Simulation summary

At the r²SCAN level, the tetragonal SrAu4Cd2 (101) surface (I4/mmm, No. 139) (terminated by 2 Au over Cd) shows an E_vac − E_F of 4.41 eV.
According to r²SCAN, the monoclinic BiCuMgS3 (001) surface (P21/m, No. 11) (terminated by S over S and Mg, from the bulk band edges) has an ionization potential of 5.16 eV.